According to LDA, the (010) facet of ordered NiGe0.5Si0.5 [P2_1/m] (6.7 Å thick layer) has a density of electronic states g(E) within roughly 0.2 eV on either side of the Fermi level of 0.423 states/eV per atom.